{"formula": "FeCoNi2", "sg": "Pmm2", "xc": "DFT-LDA", "total magnetic moment per atom [μB per atom]": 1.35}
{"formula": "B2 ScAl", "sg": "Pm-3m", "case": "under biaxial strain of -0.5% in the (001) plane", "xc": "MACE-MPA-0 (machine-learned potential)", "strain energy per atom [meV atom⁻¹]": 0.354, "average of the two in-plane principal stresses (tension taken as positive) [GPa]": -0.575}
{"formula": "BaSnS3", "sg": "Imma", "xc": "SCAN", "average volume per atom [Å^3/atom]": 25.4}
{"formula": "alpha-quartz silica", "case": "under biaxial strain of +0.5% in the (0001) plane", "xc": "r2SCAN meta-GGA", "remark": "doubtful", "hole effective mass (harmonic mean over directions) [m_e]": 3.246}
{"formula": "Ge2ZrTiO6", "sg": "Amm2", "xc": "DFT (PBE)", "remark": "doubtful", "conduction-band effective mass [m_e]": 1.33}
{"formula": "NiAs-type barium oxide", "case": "-1.6% uniaxial strain parallel to [1-100]", "xc": "vdW-DF", "hole effective mass (harmonic mean over directions) [m_e]": 0.814, "strain energy per atom [meV atom⁻¹]": 1.306, "σ (uniaxial, tension positive) [GPa]": -1.216}
{"formula": "CaCdLi10", "sg": "P6/mmm", "xc": "PET-OMAD-S (machine-learned potential)", "ΔE_f [eV per atom]": 0.05}
{"formula": "InGaS2", "case": "2D slab", "xc": "r2SCAN meta-GGA", "lowest q = 0 optical phonon frequency ν_opt (minus sign if imaginary) [1/cm]": 57.22}
{"formula": "Ga6N5P", "sg": "P-6m2", "xc": "HSE06@PBE", "computed smallest valence-to-conduction band gap at the same k-point [eV]": 0.983}
{"formula": "Ba3Hf2SnO9", "sg": "P4/mmm", "xc": "MACE-MPA-0+D3(BJ) (machine-learned potential)", "lowest q = 0 optical phonon frequency ν_opt (minus sign if imaginary) [1/cm]": 68.72}
{"formula": "YCu", "sg": "Pm-3m", "xc": "SCAN", "average volume per atom [Å^3/atom]": 20.5}
{"formula": "scandium aluminate", "sg": "R32", "case": "-1% uniaxial strain parallel to [0001]", "xc": "DFT (PBEsol)", "mean ε_trans [%]": 0.242}